{"formula": "intermetallic Ti3TaIn2 (10-10)", "sg": "No. 164", "case": "12.1 Å slab", "xc": "r2SCAN+SOC", "surface energy per unit area [J m-2]": 1.95}
{"formula": "intermetallic BaAg2 (11-20)", "sg": "No. 191", "case": "7.2 Å slab", "xc": "r2SCAN+SOC", "remark": "doubtful: it includes the strain energy of another functional's geometry", "surface energy per unit area [J m-2]": 0.67}
{"formula": "intermetallic Mg2Ir3Zn3 (010)", "sg": "No. 38", "case": "11.8 Å slab", "xc": "DFT-LDA", "remark": "doubtful: it includes the strain energy of another functional's geometry", "surface energy per unit area [J m-2]": 2.05}
{"formula": "intermetallic Ta6Ru7 (10-11)", "sg": "No. 166", "case": "4.4 Å slab", "xc": "r2SCAN meta-GGA", "surface energy per unit area [J m-2]": 2.82}
{"formula": "Fe3Pt", "sg": "I4/mmm", "case": "(100) surface, 5.5 Å film", "xc": "HSE06 hybrid DFT", "remark": "doubtful: it includes the strain energy of another functional's geometry", "surface energy per unit area [J m-2]": 1.89}
{"formula": "MgO6Si2Zn (110)", "sg": "No. 15", "case": "12.9 Å slab", "xc": "r2SCAN+rVV10", "surface energy per unit area [J m-2]": 1.19}
{"formula": "gallium aluminum arsenide (GaAl2As3)", "sg": "No. 31", "case": "(100)-oriented surface, 6.0 Å slab", "xc": "r2SCAN+SOC", "remark": "doubtful: it includes the strain energy of another functional's geometry", "surface energy per unit area [J m-2]": 0.86}
{"formula": "Mg3ScNi4", "sg": "P4/mmm", "case": "(110) surface, 4.4 Å film", "xc": "BLYP", "remark": "doubtful: it includes the strain energy of another functional's geometry", "surface energy per unit area [J m-2]": 1.06}
{"formula": "AsMgPSi (010)", "sg": "No. 9", "case": "8.3 Å slab", "xc": "SevenNet-l3i5 (machine-learned potential)", "surface energy per unit area [J m-2]": 0.66}
{"formula": "intermetallic CrCo5 (010)", "sg": "No. 38", "case": "7.4 Å slab", "xc": "MEAM (force field)", "surface energy per unit area [J m-2]": 1.99}
{"formula": "intermetallic Pd4CuAl3 (110)", "sg": "No. 123", "case": "8.6 Å slab", "xc": "r2SCAN meta-GGA", "surface energy per unit area [J m-2]": 1.40}
{"formula": "yttrium manganese aluminum silicide (Y3MnAl3Si2)", "sg": "No. 189", "case": "(10-10)-oriented surface, 17.7 Å slab", "xc": "HSE03", "remark": "not the ground state; doubtful: it includes the strain energy of another functional's geometry", "surface energy per unit area [J m-2]": 1.36}
{"formula": "barium vanadium oxide (Ba2VO4)", "sg": "No. 139", "case": "(001)-oriented surface, 13.3 Å slab", "xc": "DFT-LDA", "surface energy per unit area [J m-2]": 0.57}
{"formula": "intermetallic Ba2SrAg (010)", "sg": "No. 62", "case": "11.1 Å slab", "xc": "DFT (PBEsol)", "surface energy per unit area [J m-2]": 0.41}
{"formula": "InNaO6Si2 (001)", "sg": "No. 15", "case": "10.3 Å slab", "xc": "SevenNet-0+D3(BJ) (machine-learned potential)", "surface energy per unit area [J m-2]": 1.36}
{"formula": "titanium rhodium silicide (TiRhSi)", "sg": "No. 62", "case": "(100)-oriented surface, 9.3 Å slab", "xc": "DFT (PBEsol)", "surface energy per unit area [J m-2]": 2.63}
{"formula": "Ag2Ba2S2Se (001)", "sg": "No. 12", "case": "5.9 Å slab", "xc": "rev-vdW-DF2", "remark": "doubtful: it includes the strain energy of another functional's geometry", "surface energy per unit area [J m-2]": 0.41}
{"formula": "KNaMoO2F4", "sg": "P4/nmm", "case": "(100) surface, 6.0 Å film", "xc": "DFT (PBEsol)", "surface energy per unit area [J m-2]": 0.16}
{"formula": "intermetallic Y2PdAg (110)", "sg": "No. 123", "case": "5.0 Å slab", "xc": "DFT (PBEsol)", "surface energy per unit area [J m-2]": 1.04}
{"formula": "ordered InAs0.5Sb0.5 (110)", "sg": "No. 26", "case": "3.9 Å slab", "xc": "TM", "remark": "doubtful: it includes the strain energy of another functional's geometry", "surface energy per unit area [J m-2]": 0.42}
{"formula": "vanadium iron aluminum silicide (VFe4AlSi2)", "sg": "No. 166", "case": "(11-20)-oriented surface, 9.8 Å slab", "xc": "WC", "remark": "doubtful: it includes the strain energy of another functional's geometry", "surface energy per unit area [J m-2]": 2.90}
{"formula": "intermetallic NbW3Mo2 (101)", "sg": "No. 123", "case": "12.0 Å slab", "xc": "rev-vdW-DF2", "remark": "doubtful: it includes the strain energy of another functional's geometry", "surface energy per unit area [J m-2]": 3.70}
{"formula": "indium gallium aluminum nitride (InGaAl2N4)", "sg": "No. 12", "case": "(010)-oriented surface, 4.5 Å slab", "xc": "r2SCAN meta-GGA", "surface energy per unit area [J m-2]": 2.63}
{"formula": "indium gallium aluminum phosphide (InGa2AlP4)", "sg": "No. 156", "case": "(11-20)-oriented surface, 3.9 Å slab", "xc": "DFT (PBEsol)", "surface energy per unit area [J m-2]": 0.63}